{"formula": "VCuLi2Se2S2", "sg": "Cmm2", "xc": "Boltzmann equation in r2SCAN", "fractional contribution of intermode tunnelling to κph at T = 300 K from the phonon Boltzmann equation in r2SCAN [%]": 2.20, "κph anisotropy (most conductive over least conductive direction) at T = 300 K in r2SCAN": 5.2, "smallest principal value of the lattice thermal conductivity tensor at 300 K calculated with the r²SCAN functional [W/m-K]": 1.98, "mean fractional phonon linewidth ⟨Γ/ω⟩ at T = 300 K from r²SCAN [%]": 2.6, "isotropic average of the lattice thermal conductivity tensor at 300 K (Boltzmann transport, r2SCAN meta-GGA) [W/m-K]": 4.77}
{"formula": "CeBa2S4", "sg": "Pbam", "xc": "Boltzmann equation in r2SCAN+rVV10", "fractional contribution of intermode tunnelling to κph at T = 300 K from the phonon Boltzmann equation in r2SCAN [%]": 3.16, "max-to-min anisotropy ratio of the phonon thermal conductivity at 300 K from r²SCAN BTE calculations": 1.68, "lowest directional κL at 300 K (r2SCAN, phonon BTE) [W/m-K]": 3.04, "mean relative phonon linewidth at 300 K (BTE, r2SCAN) [%]": 1.46, "isotropic average of the lattice thermal conductivity tensor at 300 K (Boltzmann transport, r2SCAN meta-GGA) [W/m-K]": 3.77}
{"formula": "tetragonal YOF", "sg": "P4/nmm", "xc": "Boltzmann equation in r2SCAN", "fractional contribution of intermode tunnelling to κph at T = 300 K from the phonon Boltzmann equation in r2SCAN [%]": 9.00, "max-to-min anisotropy ratio of the phonon thermal conductivity at 300 K from r²SCAN BTE calculations": 1.77, "lowest directional κL at 300 K (r2SCAN, phonon BTE) [W/m-K]": 3.84, "mean fractional phonon linewidth ⟨Γ/ω⟩ at T = 300 K from r²SCAN [%]": 5.0, "average lattice thermal conductivity at 300 K (r2SCAN) [W/m-K]": 5.81}
{"formula": "Pr2O2S", "sg": "I4/mmm", "xc": "Boltzmann equation in r2SCAN+rVV10", "fractional contribution of intermode tunnelling to κph at T = 300 K from the phonon Boltzmann equation in r2SCAN [%]": 3.00, "max-to-min anisotropy ratio of the phonon thermal conductivity at 300 K from r²SCAN BTE calculations": 2.94, "lowest directional κL at 300 K (r2SCAN, phonon BTE) [W/m-K]": 2.97, "mean relative phonon linewidth at 300 K (BTE, r2SCAN) [%]": 2.50, "mean phonon thermal conductivity κph at 300 K calculated using r2SCAN with van der Waals corrections [W/m-K]": 6.8}
{"formula": "AlF3", "sg": "Cmcm", "xc": "Boltzmann equation in r2SCAN", "fractional contribution of intermode tunnelling to κph at T = 300 K from the phonon Boltzmann equation in r2SCAN [%]": 8.51, "max-to-min anisotropy ratio of the phonon thermal conductivity at 300 K from r²SCAN BTE calculations": 1.54, "lowest directional κL at 300 K (r2SCAN, phonon BTE) [W/m-K]": 8.71, "mean fractional phonon linewidth ⟨Γ/ω⟩ at T = 300 K from r²SCAN [%]": 1.2, "average lattice thermal conductivity at 300 K (r2SCAN) [W/m-K]": 10.73, "expt.": "AlF3 (phase not stated): thermal conductivity 0.31 W/(m K) (cross-plane, 0.194-0.544 um film on sapphire)"}
{"formula": "Al2S3", "sg": "I41/amd", "xc": "Boltzmann equation in r2SCAN", "fractional contribution of intermode tunnelling to κph at T = 300 K from the phonon Boltzmann equation in r2SCAN [%]": 10.06, "max-to-min anisotropy ratio of the phonon thermal conductivity at 300 K from r²SCAN BTE calculations": 1.06, "lowest directional κL at 300 K (r2SCAN, phonon BTE) [W/m-K]": 5.83, "mean relative phonon linewidth at 300 K (BTE, r2SCAN) [%]": 1.52, "average lattice thermal conductivity at 300 K (r2SCAN) [W/m-K]": 6}
{"formula": "ZnMgSi2As4", "sg": "I-4", "xc": "Boltzmann equation in r2SCAN", "fractional contribution of intermode tunnelling to κph at T = 300 K from the phonon Boltzmann equation in r2SCAN [%]": 0.49, "max-to-min anisotropy ratio of the phonon thermal conductivity at 300 K from r²SCAN BTE calculations": 1.00, "lowest directional κL at 300 K (r2SCAN, phonon BTE) [W/m-K]": 16.32, "mean relative phonon linewidth at 300 K (BTE, r2SCAN) [%]": 0.62, "isotropic average of the lattice thermal conductivity tensor at 300 K (Boltzmann transport, r2SCAN meta-GGA) [W/m-K]": 16.33, "mean phonon thermal conductivity κph at 300 K and 20 nm grain size calculated with the r2SCAN functional [W/m-K]": 3}
{"formula": "Lu2SrO4", "sg": "Cmcm", "xc": "Boltzmann equation in r2SCAN", "fractional contribution of intermode tunnelling to κph at T = 300 K from the phonon Boltzmann equation in r2SCAN [%]": 3.70, "max-to-min anisotropy ratio of the phonon thermal conductivity at 300 K from r²SCAN BTE calculations": 1.96, "smallest principal value of the lattice thermal conductivity tensor at 300 K calculated with the r²SCAN functional [W/m-K]": 6.30, "mean relative phonon linewidth at 300 K (BTE, r2SCAN) [%]": 1.93, "isotropic average of the lattice thermal conductivity tensor at 300 K (Boltzmann transport, r2SCAN meta-GGA) [W/m-K]": 8.91}